Simulation summary

Calculations on AsF6Rb in R-3 with r²SCAN+rVV10 yield a D_calc of 3.98 g/cm³, a formation energy with respect to competing phases of -267 meV/atom and a cohesive energy of 3.85 eV atom⁻¹. Calculations on Fe5Co in Cmmm with r²SCAN yield a formation energy of -0.09 eV atom⁻¹. Calculations on cubic CaTiO3 in Pm-3m with r²SCAN yield a D_calc of 3.95 g/cm³ and a cohesive energy of 6.44 eV atom⁻¹. Experimentally, CaTiO3 (orthorhombic, Pnma) has a density of 4.1 g/cm³. Calculations on the (10-11) surface of AuZn5 in P-62m with r²SCAN yield a surface energy per unit area of 1.04 J m-2. With r²SCAN+rVV10, we obtain for a Vac_Cu^× center in Cu2GeTe3 in Imm2 (under copper-rich conditions) a formation energy of 0.22 eV. Calculations on Cu3Se3Zr in P-1 with HSE06 yield a theoretical smallest direct band-gap energy E_g,dir of 0.80 eV and a bandgap calculated with spin–orbit coupling (SOC) of 0.69 eV. With r²SCAN+rVV10, we obtain for As4Se8Si in P-1 a formation energy of -0.18 eV atom⁻¹. With RPBE, we obtain for the CFe3W3(111) surface in Fd-3m a ΔE_ads of undissociated CO at the RPBE level of -1.56 eV. Calculations on copper-site vanadium in Cu2GeS2Te in Imm2 with the study of a defect (r²SCAN, along one configuration coordinate) yield a defect emission linewidth (FWHM) at T = 300 K of 0.19 eV and a HR factor of the defect of 4.1. With r²SCAN, we obtain for MgCu2-type Zn2Zr a modulus of rigidity of 73 GPa and a modulus of elasticity of 180 GPa. Calculations on B3O9Sr3Y in R-3 with r²SCAN yield a K_0 of 60 GPa. Calculations on BiTe3Y in P2_1/m with G0W0 with spin-orbit coupling yield a theoretical bandgap energy of 1.24 eV.